DFT results

rev-vdW-DF2 run on ordered Sn0.375Si0.625C in P3m1, no. 156 finished: volume per atom = 13 Å³ per atom
r²SCAN run on CuCaAlSe3 (copper calcium aluminum selenide) in Cm, no. 8 (remark: doubtful) finished: directionally averaged hole effective mass (harmonic mean) = 0.853 m_0
PBE0-1/3+SOC run on C6Br4F8N2O6 in P-1, no. 2 finished: computed bandgap = 5.9 eV
r²SCAN run on TaNb3N4 in C2/m finished: electronic DOS in a window of about ±0.4 eV centered on the Fermi energy = 0.187 states/eV per atom, energy relative to the ordered Pmm2 structure = -0.642 meV atom⁻¹
PET-OMat-S (machine-learned potential) run on BaHfAsPO8 in Cm, no. 8 finished: volume per atom = 16 Å³ per atom
HSE06 run on Co6Zn3Al2Ga intermetallic in Cmmm, no. 65, on the lattice of Ir6Zn3Al2Ga finished: electronic DOS in a window of about ±0.4 eV centered on the Fermi energy = 0.336 states/eV per atom
WC run on Au6InGe (gold indium germanide) in I4/mmm, no. 139 (remark: doubtful: it includes the strain energy of another functional's geometry) finished: formation energy from the elements = 0.0 eV/atom
MACE-MPA-0 (machine-learned potential) run on PdPtTi2 intermetallic in Pm, no. 6 (remark: doubtful) finished: shear modulus (VRH average) = 39.84 GPa, Hill Young's modulus EH = 110.7 GPa, Hill-averaged Poisson ratio = 0.390, polycrystalline P-wave velocity = 4.568 km/s, speed of sound (shear waves, polycrystal) = 1.941 km/s, elastic Debye temperature θD = 261.5 K
MACE-MPA-0 (machine-learned potential) run on Zr6GaN (zirconium gallium nitride) in R-3, no. 148 finished: volume per atom = 20 Å³ per atom
PBEsol run on MnTaMoIr intermetallic in P4/nmm, no. 129 finished: electronic DOS in a window of about ±0.4 eV centered on the Fermi energy = 0.818 states/eV per atom, degree of spin polarisation around EF = 47.60 %, highest spin moment of any atom = 2.840 μ_B, orbital magnetic moment of the most magnetic element = 0.067 μ_B, energy relative to the ordered F-43m structure = 16.61 meV atom⁻¹
r2SCAN+D3(BJ)-ATM run on La4Sc2O (lanthanum scandium oxide) in I4/mmm, no. 139 finished: volume per atom = 30 Å³ per atom
PBEsol run on InNbP2O8 in C2/m, no. 12 finished: average electron effective mass = 1.20 m_0
MS2 run on BaCrV2O8 in P-3m1 finished: computed bandgap = 0.0 eV
PBEsol run on Zn2AlNSe2 in Cmc21, no. 36 finished: volume per atom = 18 Å³ per atom
B3PW91 run on C6H8N10O10 in P-1, no. 2, -1.6% biaxial strain in the (010) plane finished: computed bandgap = 3.9 eV
PBEsol+SOC run on CoGa2SSe3 in P1, no. 1 (remark: not the ground state) finished: magnetization M = 0.4 Bohr magnetons per atom